orthorhombic bismuth metasilicate (No. 36) by GW (G0W0@HSE06) → median energy of the optical transitions 8.816 eV
Cd2GeAs4 (No. 62) by AM05 → calculated gap between filled and empty levels 0.082 eV
La2PtCu3Al4 (P-4m2) by DFT-LDA → density of states within about 0.4 eV of the Fermi level 0.667 states/eV per atom
Ga6AlAs6Sb (No. 160), Ga_As[0] (site 1 of 6), 42-site supercell, all Δμ = 0 relative to the elemental phases by r2SCAN meta-GGA (remark: doubtful) → defect formation energy 1.95 eV
Fe2Ir3Zn (No. 123) by DFT-LDA → density of states within about 0.2 eV of the Fermi level 0.939 states/eV per atom, spin polarisation near the Fermi level 2.27 %, largest spin moment on one atom 1.691 μB
(010)-oriented Si2CGe surface (No. 12), 7.0 Å thick by DFT (PBEsol) → surface energy 0.85 J/m²
FrZnI3 (No. 36) by r2SCAN meta-GGA (remark: doubtful: it relaxed to a cell whose proportions differ from the given one's by over 8%) → volume 45.4 Å³ per atom
ZrAg2In (Fm-3m), (110) surface, 4.7 Å film by HSE06 hybrid DFT → calculated band gap 0.00 eV
kyanite (Al2SiO5), Zn_Al (site 2 of 4), 1-in-8 replacement by r2SCAN meta-GGA → substitution energy 6.50 eV
MoPtNi2 (No. 62), V_Ni[0] (site 1 of 2), 32-site supercell, all Δμ = 0 relative to the elemental phases by HSE06 hybrid DFT (remark: doubtful: it includes the strain energy of another functional's geometry) → defect formation energy 1.56 eV
ordered Ga0.75Al0.25P0.75As0.25 (No. 25), Si_Ga (site 3 of 3), 1-in-12 replacement by r2SCAN meta-GGA → lattice constant a 3.882 Å, lattice constant b 3.895 Å, lattice constant c 10.99 Å, mean distance from the doped site to its 4 nearest neighbours 2.338 Å, change in volume per atom -0.649 %
Zr4AuC2As (No. 187), Hf_Zr (site 2 of 2), 1-in-16 replacement by DFT (PBEsol) → substitution energy 0.00 eV
(101)-oriented ZrTa2Al4 surface (No. 139), 8.4 Å thick by HSE06 hybrid DFT → density of states within about 0.2 eV of the Fermi level 0.493 states/eV per atom
(100)-oriented Rb2CdF2Cl2 surface (No. 139), 9.1 Å thick by r²SCAN+D3(BJ)-ATM → electron affinity 1.94 eV
Ca3RhIn3Ge2 (P-62m), (10-10) surface, 19.0 Å film by DFT (PBEsol) → density of states within about 0.2 eV of the Fermi level 0.652 states/eV per atom
(100)-oriented ScAgGa surface (No. 71), 8.9 Å thick by HISS (remark: doubtful: it includes the strain energy of another functional's geometry) → surface energy 1.49 J/m²
Cu2ZnSiSe2Te2 (C2), Ge substituting for Si, 1 in 4 by DFT (PBEsol) → substitution energy 0.18 eV
Bi2Sb4S2Te7 (No. 156), Se_Te (site 5 of 7), 1-in-21 replacement by DFT-LDA (remark: doubtful: the cells may differ in a second way, such as a distortion that only some of them made, so their differences needn't come from the stated change) → substitution energy -0.16 eV
ordered Al0.5In0.5B4P3Sb2 (No. 6) by vdW-DF3-opt2 (remark: doubtful: it includes the strain energy of another functional's geometry) → energy of formation 0.09 eV per atom
Ba2Hf2ZrO8 (C2/m) by r2SCAN meta-GGA → mean electron mass 1.38 electron masses
CaZnGe (No. 194), Al_Zn, 1-in-8 replacement by r2SCAN meta-GGA → substitution energy 0.44 eV
Hf8C2N3 (No. 12), V_N[0] (site 1 of 2), 26-site supercell, all Δμ = 0 relative to the elemental phases by optPBE-vdW (remark: doubtful: it includes the strain energy of another functional's geometry) → defect formation energy 3.57 eV
Sc2ZrN2 (No. 166) by PET-OMat-S (machine-learned potential) → energy of formation -1.56 eV per atom
ordered BeSiP0.5As1.5 (No. 5), Ge_As (site 1 of 2), 16.7% Ge substitution by HSE06 hybrid DFT → calculated widest gap near the Fermi level 0.746 eV, calculated gap between filled and empty levels 0.000 eV